Calculated properties

When rutile SnO2 (P42/mnm) (-1% biaxial strain in the (001) plane) is calculated with PBEsol+SOC, the electron effective mass is 0.18 m₀. When unstrained SnO2 (P42/mnm) is measured, the electron mass is 0.3 m_e (density-of-states). We ran GGA-PBEsol on zincblende GaP (F-43m, cubic) and found that its electron effective mass is 0.31 m₀. Measurements on GaP (F-43m) find an electron mass of 0.35 m_e (zincblende). We ran rSCAN on KLaS2 (R-3m) and found that its electron effective mass is 0.69 m₀. When hexagonal Li3P (P63/mmc) is calculated with r²SCAN, the electron effective mass is 0.31 m₀. When B3 AlAs is calculated with LDA, the electron effective mass is 0.31 m₀. Experiment gives AlAs (F-43m) an electron mass of 0.34 m_e (300 K, density-of-states, per valley). When SrMg2N2 (P-3m1, trigonal) ((0001) biaxial strain, ε = -0.8%) is calculated with LDA, the electron effective mass is 0.51 m₀. We ran GGA-PBEsol on wurtzite AlP and found that its electron effective mass is 0.32 m₀. When m-ZrO2 is calculated with TASK, the electron effective mass is 1.48 m₀.